| Compound | Symmetry | System | Functional | Remark | Result |
|---|---|---|---|---|---|
| Ge | Fd-3m | interstitial Ar at the coherent twin boundary on (111), charge 0, relative to its lowest site in the bulk | r²SCAN (VASP) | not checked against measurements | site energy (0.0 Å from the fault's middle, beside 6 Ge) -1.453 eV; site energy (2.9 Å from the fault's middle, beside 4 Ge) 0.007 eV; site energy (7.0 Å from the fault's middle, beside 4 Ge) 0.002 eV |
| GaAs | F-43m, no. 216 | substitutional Sb solute on the Ga site at a coherent (111) twin boundary, a rotation twin, charge 0, relative to its site in the bulk | PBEsol on rescaled r²SCAN geometries (VASP) | not checked against measurements | site energy (1.2 Å from the fault's middle towards the anion face, in hexagonal stacking) -0.077 eV; site energy (2.0 Å from the fault's middle towards the cation face, in cubic stacking) -0.182 eV |
| SiC | P63mc, no. 186 | substitutional N on the C site at the (4,1) stacking fault on the (0001) plane, 4H polytype, Zhdanov numbers counted towards the Si face, charge +1, relative to its hexagonal site in the bulk on the polar fault's lower-energy side | PBEsol on rescaled r²SCAN geometries (VASP) | not checked against measurements; uncertain by about 0.005 eV from the potential step across the fault | site energy (0.3 Å from the fault's middle towards the anion face, in cubic stacking) 0.089 eV; site energy (2.2 Å from the fault's middle towards the cation face, in cubic stacking) 0.169 eV; site energy (2.8 Å from the fault's middle towards the anion face, in cubic stacking) 0.035 eV |